Simulation summary

MN12-SX run on monoclinic BeCdHgTe3 (beryllium cadmium mercury telluride) in Cm finished: calculated electronic band gap = 1.49 eV
rVV10 run on triclinic C6H4F4Br2N2 in P-1 (remark: without LO-TO splitting) finished: highest Γ-point phonon frequency = 3110 cm^-1
PBEsol+DMFT run on monoclinic CuS (copper sulfide) in P2_1/c, on the lattice of AuS finished: highest long-lived on-site d-electron moment in the paramagnetic (PM) phase = 0.024 μ_B, largest unscreened (instantaneous) d-shell local moment = 0.510 μ_B, effective mass enhancement = 1.007
r2SCAN run on monoclinic In2Al2SeS3 in C2/m, C2/m order with 40% unlike pairs finished: atomic volume = 26.6 Å3/atom
PET-OMAD-S (machine-learned potential) run on triclinic Mg2HfTiN4 (magnesium hafnium titanium nitride) in P1 finished: atomic volume = 10.4 Å3/atom
HSE06 run on monoclinic Pb5CdSe6 (lead cadmium selenide) in C2/m finished: calculated electronic band gap = 1.21 eV
SCAN+rVV10 run on orthorhombic V3B4 (vanadium boride) in Immm, +3% shear strain between [001] and [010] finished: average DOS within approximately ±0.2 eV of the Fermi level = 0.390 states/eV per atom
PBEsol run on IrNi4CuAl4 in Cm finished: formation energy from the elements = -0.59 eV atom⁻¹
PBEsol run on antifluorite Li2S in Fm-3m finished: VRH Poisson's ratio = 0.185, polycrystalline longitudinal sound velocity = 7.183 km s⁻¹, transverse sound velocity vt of the polycrystalline aggregate = 4.466 km s⁻¹, θD from elastic constants = 593.4 K
r2SCAN+SOC run on orthorhombic CdAl2O4 (cadmium aluminum oxide) in Imma, +4.5% biaxial strain in the (001) plane, other dimensions held finished: conduction-band effective mass = 0.29 mₑ
r2SCAN+D3(BJ) run on orthorhombic C6H11NO2 in Pna2_1 finished: atomic volume = 7.6 Å3/atom
rev-vdW-DF2 run on tetragonal Ba2BiVN4 (barium bismuth vanadium nitride) in P4mm finished: average DOS within approximately ±0.2 eV of the Fermi level = 0.160 states/eV per atom
PBEsol run on trigonal Sn6GeSi5 in P3m1, -1.5% biaxial strain in the (11-20) plane finished: E(ε) − E(0) = 3.624 meV/atom, average of the two in-plane principal stresses (tension taken as positive) = -1.475 GPa
PET-OMat-S (machine-learned potential) run on monoclinic Na4GaI5 (sodium gallium iodide) in C2/m finished: G_VRH = 8.24 GPa, polycrystalline Young's modulus (Hill) = 21.04 GPa, VRH Poisson's ratio = 0.277, polycrystalline longitudinal sound velocity = 2.675 km s⁻¹, transverse sound velocity vt of the polycrystalline aggregate = 1.486 km s⁻¹, θD from elastic constants = 150.0 K
AM05 run on rhombohedral intermetallic Ta2Mo5 in R-3m finished: average DOS within approximately ±0.2 eV of the Fermi level = 0.464 states/eV per atom
r2SCAN run on cubic intermetallic Mo2CrMn in Fm-3m finished: atomic volume = 13.3 Å3/atom
HSE06+D3 run on orthorhombic C2H4S2 in Pna2_1, at 3 GPa finished: calculated Eg (direct) = 3.089 eV
rVV10 run on trigonal NbW2MoS8 (niobium tungsten molybdenum sulfide) in P3m1, +1.2% uniaxial strain along [1-100] finished: calculated electronic band gap = 0.00 eV
PBEsol run on Zn2SnPbAs2Sb2 in C2 finished: atomic volume = 28.6 Å3/atom
r2SCAN+rVV10 run on Ge6PbSe8 in R-3 finished: atomic volume = 25.9 Å3/atom
LDA run on tetragonal RuCoSi (ruthenium cobalt silicide) in P4/nmm finished: calculated electronic band gap = 0.00 eV
DD-RSH-CAM run on K7Ag5Sb4O16 in P2 finished: calculated Eg (direct) = 4.136 eV
PET-OMat-S (machine-learned potential) run on LaIr3B in Pm-3m finished: lowest zone-center optical phonon frequency (negative if imaginary) = 55.40 cm^-1
r2SCAN run on rhombohedral InGa2BP4 in R3m finished: G_VRH = 51.28 GPa, polycrystalline Young's modulus (Hill) = 129.0 GPa, C11 = 150.0 GPa, C12 = 54.91 GPa, C13 = 45.23 GPa
N12 run on tetragonal Ga3AsBi2 in P4/mmm, on the lattice of Ga3PBi2 finished: average DOS within approximately ±0.2 eV of the Fermi level = 0.451 states/eV per atom
PBEsol run on trigonal BaAgAlF6 (barium silver aluminum fluoride) in P312, at 6 GPa finished: conduction-band effective mass = 0.57 mₑ
r2SCAN run on orthorhombic intermetallic Rh8FeCo in Cmmm finished: formation energy from the elements = -0.02 eV atom⁻¹
TPSS run on trigonal NbGeC2 in P3m1, on the lattice of NbSiC2 finished: average DOS within approximately ±0.4 eV of the Fermi level = 0.318 states/eV per atom
HSE06 run on orthorhombic intermetallic TaPt6Pb in Amm2 finished: calculated electronic band gap = 0.00 eV
PBEsol run on ZrAl3-type MnPd3, +1% biaxial strain in the (100) plane finished: average DOS within approximately ±0.2 eV of the Fermi level = 0.933 states/eV per atom, electron spin polarization in an energy window around EF = -0.27 %, largest local spin magnetic moment μ_spin = 3.872 μ_B, E(ε) − E(0) = 1.112 meV/atom, average of the two in-plane principal stresses (tension taken as positive) = 1.403 GPa [measured: unstrained MnPd3 (tetragonal, I4/mmm): ordered moment 4.1 μB (for Mn, 77 K)]
r2SCAN+D3(BJ) run on monoclinic BiSbP2Te6 in Cm, -4.5% biaxial strain in the (100) plane finished: atomic volume = 29.2 Å3/atom
BEEF-vdW run on rhombohedral Zn2V3MnO8 (zinc vanadium manganese oxide) in R-3m finished: calculated electronic band gap = 0.00 eV